DFT results

compound, symmetry, theory, remark, energy relative to the composition-weighted average of GaP and GaAs in their F-43m forms [meV atom⁻¹]
Ga4As3P, P-43m, PBEsol+D3, -, 4.760
CuAu-ordered Ga2AsP, P-4m2, DFT (PBE), -, 8.122
Ga4AsP3, P-43m, hybrid DFT (HSE06), doubtful: it includes the strain energy of another functional's geometry, 5.886